{"compound": "Tl2U3WO12", "space_group": "P-1", "method": "HSE06", "sizes of the largest moments within atomic spheres (U) [μB]": 0.89}